Simulation summary

formula; system; method; remark; result
amorphous InGaZnO_x (In/Ga/Zn molar ratio 1/2/1); defect-free quenched configuration #6; r2SCAN ΔSCF; "such values missed their lab check; a learned potential made the glass"; "change in the mean binding-energy difference O 1s less In 3d (relative to crystalline In2O3) 0.20 eV; change in the mean binding-energy difference O 1s less Ga 2p (relative to crystalline β-Ga2O3) -0.28 eV; change in the mean binding-energy difference O 1s less Zn 2p (relative to crystalline ZnO) -0.33 eV"
amorphous In-Ga-Zn oxide (In:Ga:Zn = 1:1:4); defect-free, quenched sample 6; r2SCAN ΔSCF; "such values missed their lab check; a learned potential made the glass"; "change in the mean binding-energy difference O 1s less In 3d (relative to crystalline In2O3) 0.06 eV; change in the mean binding-energy difference O 1s less Ga 2p (relative to crystalline β-Ga2O3) -0.15 eV; change in the mean binding-energy difference O 1s less Zn 2p (relative to crystalline ZnO) -0.24 eV"
amorphous InGaZnO_x (In/Ga/Zn molar ratio 3/2/1); no defects; r2SCAN ΔSCF; "such values missed their lab check; a learned potential made the glass"; "change in the mean binding-energy difference O 1s less In 3d (relative to crystalline In2O3, highest of 8 quenched samples) 0.18 eV; scatter (1σ) of the change in the mean binding-energy difference O 1s less In 3d (over 8 quenched samples) 0.06 eV; change in the mean binding-energy difference O 1s less Zn 2p (relative to crystalline ZnO, mean over 8 quenched samples) -0.34 eV; change in the mean binding-energy difference O 1s less Zn 2p (relative to crystalline ZnO, lowest of 8 quenched samples) -0.42 eV; change in the mean binding-energy difference O 1s less Zn 2p (relative to crystalline ZnO, highest of 8 quenched samples) -0.25 eV; scatter (1σ) of the change in the mean binding-energy difference O 1s less Zn 2p (over 8 quenched samples) 0.06 eV"
amorphous In-Ga-Zn oxide (In:Ga:Zn = 2:1:1); defect-free, quenched sample 8; LAK ΔSCF on r2SCAN geometries; "such values missed their lab check; a learned potential made the glass"; "change in the mean binding-energy difference O 1s less In 3d (relative to crystalline In2O3) 0.08 eV; change in the mean binding-energy difference O 1s less Ga 2p (relative to crystalline β-Ga2O3) -0.42 eV; change in the mean binding-energy difference O 1s less Zn 2p (relative to crystalline ZnO) -0.51 eV"